Simulation summary

## cleavage of the Y–O bond by HCl in water for the YCl2(H2O)-OY(OH)2(H2O) cluster model of Y2O3, pathway with the new ligand coordinating to the metal first, 3 additional explicit waters, preformed etchant complex at 1 mol/L
LC-ωPBE-D3(BJ)/SMD//B3LYP-D4 results
remark: this method missed its lab check; the change with temperature is unreliable; the metal has fewer neighbors than in many solids, so may react far more easily than its film; the metal may hold too few waters; ωB97M-V's barriers on metals are below measured ones; forms with a further bridge, which can be much lower, were left out
per-bond log10 TST rate (rate in s⁻¹) for 1 M preassociated etchant at T = 80 °C: 3.0

## amorphous In-Ga-Zn oxide (In:Ga:Zn = 2:1:1), O atom (bonded to 3 In and 1 Ga; 3.62 Å from the defect) at an O vacancy (charge +2; the missing O was bonded to 2 In and 2 Zn; nearest metals Zn at 2.2 Å, Zn at 2.4 Å, In at 2.5 Å, In at 2.7 Å and Ga at 2.9 Å)
LAK on r2SCAN geometries results
remark: such values missed their lab check; a learned potential made the glass; includes a lasting rearrangement of the glass; the sign means little, as η is near 1
C_Q (e²qQ/h) of ¹⁷O: -1.92 MHz

## amorphous Al4Ca (a-Al4Ca), rapidly cooled from the melt, vibrations excluded
r2SCAN + Kubo-Greenwood on PBEsol geometries results
remark: this method missed its lab check on glasses; a learned potential made the glass
residual electrical resistivity ρ_res: 102 μΩ-cm

## gas-phase reaction CH2CHNCH2 → CH2NH + C2H2
r2SCAN-D4//PBE0-D3(BJ) results
remark: not checked against measurements
ΔrH(298 K): 176.2 kJ mol⁻¹

## Si(100)-2×1 surface saturated with H–Si–Si–OH dimers, all oriented the same way within a row, C atom (in C2H4; bonded to 2 H and C, and to Si of the surface; one of 2 alike) of reacted C2H4 (inserted into a surface Si-Si bond), adsorption density 0.85 nm⁻²
PBEsol ΔSCF on r2SCAN+rVV10 geometries results
remark: other products may be lower
C 1s binding energy (referenced to the vacuum level of the adsorbate-free surface, calibrated to one measured line): 288.62 eV

## CF2(ads) on Cu(111)
optB88-vdW//rev-vdW-DF2 results
remark: the same calculation in rev-vdW-DF2 missed its lab check
formation energy relative to HF(g), CH4(g) and H2(g): 3.12 eV

## a-InGaZnO (In:Ga:Zn = 1:2:1), O atom (neighbours Ga at 1.86 Å (which has 4 O), Zn at 1.95 Å (3 O), In at 2.10 Å (5 O); 2.91 Å from the defect) at an O vacancy (charge +1; the missing O was bonded to 2 Ga and 1 Zn; nearest metals Ga at 1.9 Å, Zn at 1.9 Å, Ga at 1.9 Å, Ga at 3.1 Å and Ga at 3.3 Å)
r2SCAN results
remark: not checked against measurements; a learned potential made the glass; the structure isn't a minimum in HSE06; this form is never the stable one in HSE06
¹⁷O isotropic hyperfine coupling constant: -20.6 MHz
oxygen-17 principal hyperfine parameter A of smallest magnitude: -14.3 MHz
intermediate-magnitude principal component of the oxygen-17 hyperfine interaction: -14.5 MHz
principal ¹⁷O HFCC (largest in magnitude): -33.1 MHz

## WHBr(ads) on W(110)
optB88-vdW//rev-vdW-DF2 results
remark: the same calculation in rev-vdW-DF2 missed its lab check
E_f relative to W(s) and HBr(g): -1.75 eV

## the reaction SiHOC(CH3)(CHC(CH3)(O))* → SiOC(CH3)(CHC(CH3)(O))* + H* on Mo(110)
rev-vdW-DF2 results
remark: not checked against measurements
ΔEr (each adsorbed species calculated separately): -0.14 eV

## wurtzite AlN (space group P63mc), Li on Al's site, charge -2, no free-carrier scattering, 1e20 defects/cm³, averaged over directions
HSE06 (partly with r2SCAN force constants) + T-matrix and Boltzmann transport results
remark: the same calculation in r2SCAN missed its lab check on dopants that give free carriers; the defect's scattering is probably a little low
relative reduction in κph (300 K): 35 %
increase in inverse thermal conductivity at 300 K: 1.6 m K/kW

## amorphous oxide of In and Zn in the atomic ratio 1:5, Zn atom (with a share of the trapped electrons; neighbours O at 1.96, 2.01 and 2.06 Å; nearest metal Zn at 2.48 Å; 3.6 Å from the defect) at interstitial H (charge -1; as a hydroxyl; nearest metals Zn at 2.4 Å, Zn at 2.5 Å, In at 2.6 Å, Zn at 2.7 Å and In at 2.9 Å)
r2SCAN results
remark: a learned potential made the glass; it may ionize in a larger cell; metals trap two of the electrons, and in HSE06 such forms are almost never as stable as charge +1
change in atomic-sphere s occupancy Δns (same atom, with the defect minus without): 0.05

## CoSi2(111) (bare, Si-Co-Si termination), surface Si atom (bonded to 3 Co and 3 Si, and to C of the adsorbate; 0.1 Å below the adsorbate-free surface's top heavy atom) beside intact adsorbed Pt(MeCp)Me3, adsorption density 0.91 nm⁻²
r2SCAN on r2SCAN+rVV10 geometries results
Q_Bader of Si (ground state): 0.69 e
final-state Bader charge of Si, including the core-hole charge: -0.22 e

## removal of OH from gaseous RhCl(OH) to leave RhCl
B2GP-PLYP-D3(BJ)//ωB97X-D3(BJ) results
remark: not checked against measurements
bond dissociation energy (BDE) at 0 K: 2.94 eV

## Lu3TlC (space group Pm-3m), r2SCAN structure
LAK + Boltzmann transport with a constant relaxation time results
remark: the same calculation in r2SCAN missed its lab check on Hall coefficients for a constant mean free path; its Fermi surface is small, so slight doping could change this greatly
initial slope dρ_H/dB of the ordinary Hall resistivity at 295 K (negative if electron-like): -104 ×10⁻¹⁰ m³/C

## one P atom on free-standing monolayer h-BN with a single N vacancy, the relaxed defect's two sides differ, and one is called the upper
transition-state theory on rev-vdW-DF2 on r2SCAN+rVV10 geometries results
remark: not checked against measurements; only between two bound sites, not for getting free; leaving the opening costs more; rough, by a factor of ten or more; no tunnelling
log10 of the rate of crossing the barrier through the sheet in s⁻¹ (from where it lands from above, 25 °C): -26.5
log10 of the rate of crossing the barrier through the sheet in s⁻¹ (from where it lands from above, 400 °C): -4.6

## m-HfO2, Si-for-Hf substitution neighboring a Cu interstitial defect, charge +3, C1 symmetry, local vibrational mode: the only one, mainly a stretch of O-Si
HSE06 at r2SCAN's lattice results
remark: its lab check passed, but had no case like this; may lie within the host's longitudinal optical band
harmonic vibrational wavenumber: 877 cm-1